the Ru(TMM)(CO)3/NH3/H2 ABC-type thermal ALD process for Ru on Ru(0001) (doses: 10 Pa for 2 s then 100 Pa for 10 s then 100 Pa for 10 s, with 5 s purges, tmm: trimethylenemethane) was studied in a mean-field microkinetic model on rev-vdW-DF2 (worse than guessing on published processes) (remark: this model missed its lab check; the model has no sink for the precursor's carbon, so any that stays limits growth; no growth of Ru, with solid C favoured; that may be false, as this functional puts deposition too far uphill; not yet steady), where its net Ru growth per cycle (100 °C) equals 0.045 atoms/nm².